First-principles data

Task: estimate the PBEsol result for Mg2Zn3SSe4 (P1).
Answer: B0 60 GPa

Q: What does PET-OMat-S (machine-learned potential) give for tetragonal Zr₃Se (No. 82)?
A: The B0 is 108 GPa.

Task: estimate the MACE-MPA-0 (machine-learned potential) result for orthorhombic Co₂FeGe₂ (No. 51).
Answer: B0 166 GPa

Task: estimate the PET-OMat-S (machine-learned potential) result for rhombohedral PbMgS₂ (No. 166).
Answer: B0 62 GPa

Task: estimate the PBEsol result for rhombohedral ScYSe₂ (No. 160).
Answer: B0 88 GPa

Q: What does PET-MAD-S 1.6 (machine-learned potential) give for trigonal PbSnLa₂Cs₂F₁₂ (No. 143)?
A: The B0 is 48 GPa.

Task: estimate the PBEsol result for VWGe4 (P4/mmm).
Answer: B0 169 GPa

Q: What does PET-OMat-S (machine-learned potential) give for SnGe3Se3Te (Cm)?
A: The B0 is 33 GPa.

Q: What does SevenNet-0+D3(BJ) (machine-learned potential) give for orthorhombic Ca₄H₂F₂BrCl₃ (No. 42)?
A: The B0 is 55 GPa.

Q: What does SevenNet-l3i5 (machine-learned potential) give for tetragonal Au₄ScCa (No. 123)?
A: The B0 is 81 GPa.

Task: estimate the SevenNet-l3i5 (machine-learned potential) result for hexagonal Mo₃TiN₄ (No. 194).
Answer: B0 319 GPa

Q: What does SevenNet-l3i5 (machine-learned potential) give for orthorhombic SnCoTi (No. 62)?
A: The B0 is 124 GPa.

Q: What does PET-MAD-S 1.6 (machine-learned potential) give for HfNb2MoC4 (C2/m)?
A: The B0 is 282 GPa.

Task: estimate the PBEsol result for rhombohedral In₂IrBa (No. 160).
Answer: B0 57 GPa

Task: estimate the PET-OMat-S (machine-learned potential) result for Ti6GaC (R-3).
Answer: B0 119 GPa

Q: What does LDA give for cubic ordered CuI₀.₂₅Cl₀.₇₅ (No. 215)?
A: The B0 is 63 GPa.